{"compound": "monoclinic Se2 Te1", "space_group": "C2", "method": "HSE06+SOC", "undoped Seebeck coefficient with scattering by density of states (600 K) [μV/K]": -759, "undoped Seebeck coefficient with scattering by density of states (900 K) [μV/K]": -460}
{"compound": "orthorhombic As2 Ca2 Cd1", "space_group": "Cmc2_1", "method": "r2SCAN+rVV10", "nearest neighbours (Cd–As) [Å]": 2.65, "nearest neighbours (Ca–As) [Å]": 2.92}
{"compound": "orthorhombic Ni1 P3 Si2", "space_group": "Imm2", "method": "r²SCAN", "rms displacement along one axis at 0 K (Ni) [Å]": 0.043, "rms displacement along one axis at 0 K (Si) [Å]": 0.048, "rms displacement along one axis at 0 K (P) [Å]": 0.047}
{"compound": "Ag2CuPTe4", "space_group": "I-4", "method": "r2SCAN+rVV10", "mean phonon frequency [cm-1]": 125, "Debye temperature of the mean phonon frequency [K]": 239, "widest phonon gap [cm-1]": 110, "zero point energy [meV/atom]": 23.2, "isochoric specific heat at 298 K [J/(g K)]": 0.233}
{"compound": "monoclinic H1 K1 O1", "space_group": "P2_1/c", "method": "r²SCAN", "electronic permittivity": 2.37, "ionic permittivity": 5.40, "refractive index": 1.54, "birefringence": 0.015, "reflectance below the gap": 0.045, "electronic polarisability [Å³ per formula unit]": 3.04, "lab value": "H1 K1 O1 (P21/m): refractive index = 1.492 (at 589 nm, middle principal value)"}
{"compound": "Zn2In2S5", "space_group": "P63mc", "method": "r2SCAN and r2SCAN+rVV10", "static permittivity": 12}
{"compound": "SrBOF3", "space_group": "P21/c", "system": "at 300 K", "method": "r²SCAN", "lattice thermal conductivity within one 100 nm grain (a) [W/(m K)]": 1.5, "lattice thermal conductivity within one 100 nm grain (b) [W/(m K)]": 1.1, "lattice thermal conductivity within one 100 nm grain (c) [W/(m K)]": 3.3}
{"compound": "orthorhombic Rb2 S4 Zn3", "space_group": "Ibam", "system": "holes in the valence band", "method": "HSE06+SOC", "Seebeck coefficient at 600 K (doping 1e+18 per cm³) [μV/K]": 780, "Seebeck coefficient at 600 K (doping 1e+19 per cm³) [μV/K]": 582, "Seebeck coefficient at 600 K (doping 1e+20 per cm³) [μV/K]": 384, "Seebeck coefficient at 600 K (doping 1e+21 per cm³) [μV/K]": 191}
{"compound": "Ag2HgSiSe3S", "space_group": "Cm", "method": "HSE06+SOC", "undoped Seebeck coefficient (best conducting, 600 K) [μV/K]": -628, "undoped Seebeck coefficient (best conducting, 900 K) [μV/K]": -442, "undoped Seebeck coefficient (second, 600 K) [μV/K]": -592, "undoped Seebeck coefficient (second, 900 K) [μV/K]": -433, "undoped Seebeck coefficient (third, 600 K) [μV/K]": -795, "undoped Seebeck coefficient (third, 900 K) [μV/K]": -500}
{"compound": "orthorhombic In1 S3 Sc1", "space_group": "Cmc2_1", "method": "r2SCAN and r2SCAN+rVV10", "remark": "signs depend on the cell's orientation", "Pockels coefficient (r33) [pm/V]": 4.01, "Pockels coefficient (r23) [pm/V]": -2.34, "Pockels coefficient (r51) [pm/V]": -1.82, "Pockels coefficient (r13) [pm/V]": -1.25, "Pockels coefficient (r42) [pm/V]": -1.23}
{"compound": "monoclinic B1 Bi1 O4 Sr1", "space_group": "P2_1/c", "method": "r²SCAN", "strongest infrared line [cm-1]": 1243, "strongest infrared line's intensity [km/mol]": 1768, "total infrared intensity [km/mol]": 6126, "highest polar longitudinal frequency [cm-1]": 1337}
{"compound": "cubic Ca1 F2", "space_group": "Fm-3m", "method": "r²SCAN", "Frohlich mass (hole) [m_e]": 2.8, "Frohlich mass (electron) [m_e]": 0.56}
{"compound": "trigonal Ca5 O15 Ta4", "space_group": "P-3c1", "method": "r²SCAN", "electronic permittivity": 4.27, "ionic permittivity": 29.6, "refractive index": 2.07, "birefringence": 0.115, "reflectance below the gap": 0.121, "electronic polarisability [Å³ per formula unit]": 37.1}
{"compound": "Ta3Sb(PO4)6", "space_group": "R3", "method": "r²SCAN", "largest Pockels coefficient [pm/V]": 2.45, "largest n3r [pm/V]": 13.7, "largest n3r over the permittivity along the field [pm/V]": 1.28}
{"compound": "orthorhombic Bi1 O3 Y1", "space_group": "Pnma", "method": "r²SCAN", "mean longitudinal polar phonon [meV]": 58}
{"compound": "tetragonal C1 Cr2 Pr1 Si2", "space_group": "P4/mmm", "method": "r²SCAN", "rms displacement along one axis at 298 K (Pr) [Å]": 0.063, "rms displacement along one axis at 298 K (Cr) [Å]": 0.062, "rms displacement along one axis at 298 K (Si) [Å]": 0.067, "rms displacement along one axis at 298 K (C) [Å]": 0.067}
{"compound": "hexagonal Cd1 Se1", "space_group": "P6_3mc", "method": "r2SCAN and r2SCAN+rVV10", "static permittivity": 10, "lab value": "Cd1 Se1 (hexagonal, P63mc): static permittivity = 10"}
{"compound": "monoclinic I2 O6 Zn1", "space_group": "P2_1", "method": "r²SCAN", "electronic permittivity": 3.88, "ionic permittivity": 4.42, "refractive index": 1.97, "birefringence": 0.158, "reflectance below the gap": 0.107, "electronic polarisability [Å³ per formula unit]": 15.7}
{"compound": "orthorhombic Ca2 Ga2 O5", "space_group": "Ima2", "system": "holes in the valence band", "method": "r2SCAN+SOC", "Seebeck coefficient at 300 K (doping 1e+18 per cm³) [μV/K]": 607, "Seebeck coefficient at 300 K (doping 1e+19 per cm³) [μV/K]": 409, "Seebeck coefficient at 300 K (doping 1e+20 per cm³) [μV/K]": 211, "Seebeck coefficient at 300 K (doping 1e+21 per cm³) [μV/K]": 45}
{"compound": "rhombohedral Cd1 Hg1 Se2", "space_group": "R3m", "method": "r2SCAN+rVV10", "highest mode slope [cm-1/GPa]": 5.7, "highest mode Gruneisen parameter": 1.66, "least Gruneisen parameter of modes from 50 cm-1": 0.9, "bulk modulus [GPa]": 54}
{"compound": "cubic Ce3 Cu3 Sb4", "space_group": "I-43d", "system": "T = 600 K", "method": "r²SCAN", "frequency below which heat is carried (50%) [cm-1]": 47, "frequency below which heat is carried (90%) [cm-1]": 111}
{"compound": "rhombohedral Tb(HCO2)3", "space_group": "R3m", "method": "r²SCAN", "non-polar reference's energy above the crystal [meV/atom]": 1081}
{"compound": "Ba2RuO5", "space_group": "I4mm", "method": "r²SCAN", "remark": "signs depend on the cell's orientation", "piezoelectric strain coefficient (d15) [pC/N]": -12.6, "piezoelectric strain coefficient (d31) [pC/N]": 0.3, "piezoelectric strain coefficient (d33) [pC/N]": -15.4}
{"compound": "Cu2MgSiTe3S", "space_group": "Cm", "system": "at 600 K", "method": "r2SCAN+rVV10", "median free path (heat carriers) [nm]": 55, "median speed (heat carriers) [km/s]": 2.0, "median lifetime (heat carriers) [ps]": 23}
{"compound": "monoclinic As3 P1 Ru2", "space_group": "Pm", "method": "r²SCAN", "largest Pockels coefficient [pm/V]": 1.22, "largest n3r [pm/V]": 99.1, "largest n3r over the permittivity along the field [pm/V]": 3.46}
{"compound": "orthorhombic O15 S2 Sb6", "space_group": "Ccc2", "method": "r²SCAN", "highest polar longitudinal frequency [cm-1]": 1209}
{"compound": "monoclinic Y2MoO6", "system": "electron carriers", "method": "HSE06+SOC", "remark": "The electrons are so heavy that they may hop rather than move in bands, which the calculation assumes", "Seebeck coefficient at 600 K (doping 1e+18 per cm³) [μV/K]": -805, "Seebeck coefficient at 600 K (doping 1e+19 per cm³) [μV/K]": -606, "Seebeck coefficient at 600 K (doping 1e+20 per cm³) [μV/K]": -408, "Seebeck coefficient at 600 K (doping 1e+21 per cm³) [μV/K]": -207}
{"compound": "orthorhombic Cs2 Se3 Zr1", "space_group": "Cmcm", "system": "holes in the valence band", "method": "r2SCAN+SOC", "Seebeck coefficient at 600 K (doping 1e+18 per cm³) [μV/K]": 654, "Seebeck coefficient at 600 K (doping 1e+19 per cm³) [μV/K]": 456, "Seebeck coefficient at 600 K (doping 1e+20 per cm³) [μV/K]": 260, "Seebeck coefficient at 600 K (doping 1e+21 per cm³) [μV/K]": 86}
{"compound": "monoclinic Ag1 B2 Ba2 O6", "space_group": "C2/m", "system": "T = 300 K", "method": "r²SCAN", "frequency below which heat is carried (50%) [cm-1]": 50, "frequency below which heat is carried (90%) [cm-1]": 220}
{"compound": "monoclinic KHC3O2", "space_group": "P2_1/c", "method": "r²SCAN", "rms displacement at 298 K (C, a) [Å]": 0.161, "rms displacement at 298 K (C, b) [Å]": 0.132, "rms displacement at 298 K (C, c) [Å]": 0.123, "rms displacement at 298 K (O, a) [Å]": 0.195, "rms displacement at 298 K (O, b) [Å]": 0.155, "rms displacement at 298 K (O, c) [Å]": 0.135}
{"compound": "Cu2Al3", "space_group": "P-3m1", "method": "r²SCAN", "rms displacement along one axis at 0 K (Cu) [Å]": 0.044, "rms displacement along one axis at 0 K (Al) [Å]": 0.053}
{"compound": "triclinic Cu1 O8 Sc1 W2", "space_group": "P-1", "system": "electron carriers", "method": "HSE06+SOC", "Seebeck coefficient at 900 K (doping 1e+18 per cm³) [μV/K]": -782, "Seebeck coefficient at 900 K (doping 1e+19 per cm³) [μV/K]": -584, "Seebeck coefficient at 900 K (doping 1e+20 per cm³) [μV/K]": -386, "Seebeck coefficient at 900 K (doping 1e+21 per cm³) [μV/K]": -193}